Calculated properties

formula, space group, case, functional, remark, result, lab value
rhombohedral Dy2Cu12Ga5 (11-20), R-3m, -, RPBE, -, adsorption energy of H by RPBE -0.75 eV; adsorption energy of S by RPBE -2.83 eV; adsorption energy of H less that of S by RPBE 2.09 eV, -
Sr2Fe2O5, Fmmm, -, DFT-HSE06, -, net moment 0.0 μB per atom, -
tetragonal SrInBi, P4/nmm, -, r2SCAN+rVV10, -, net moment 0.0 μB per atom, -
kotoite-type nickel orthoborate, -, -, r2SCAN+U, -, shear modulus 83 GPa; Young's modulus 213 GPa, -
cubic Sr4SnAs4 (100), P-43n, -, r2SCAN+rVV10, may be polar, surface energy 0.6 J/m², -
wurtzite InP, P63mc, Ag on In's site, "r2SCAN, against HSE06's band edges", -, "defect's acceptor level, above the valence-band top 0.16 eV; defect's deepest level, from the nearer band edge 0.60 eV", -
orthorhombic DyBCO, Pmmm, -, DFT-r2SCAN, 4f moments left out, largest atomic moment 0.40 μB; magnetisation 0.00 T; size of the spin polarisation at Fermi level 0.00 %; lead of parallel spins over the best other order -26 meV per magnetic atom, "ordered moment 6.8 μB (powder, for Dy, neutron diffraction)"
AgZn2Al, R-3m, (10-14) surface, DFT-r2SCAN, "on (10−14), C next to Al, H to Al and Zn", barrier to splitting gaseous CH4 in r2SCAN 2.004 eV; energy of CH4's fragments side by side in r2SCAN 0.91 eV; transition-state energy for splitting CH4 in r2SCAN 2.00 eV, -
NdPdAs, P63/mmc, (0001) surface, DFT-r2SCAN, -, work function 2.3 eV, -
HfZr4N, C2/c, (111) surface, DFT-r2SCAN, -, surface energy 1.9 J/m², -
orthorhombic Ca2Pt4Zn3, Cmce, neutral Zn vacancy (VZn), DFT-r2SCAN, -, change of the net moment by a vacancy 0.00 μB, -
chalcopyrite lithium aluminum telluride, -, -, "an optimally tuned hybrid (PBE-based, with a spin-orbit correction)", -, "calculated excess of the least direct gap over the band gap, by the optimally tuned hybrid 0.00 eV", -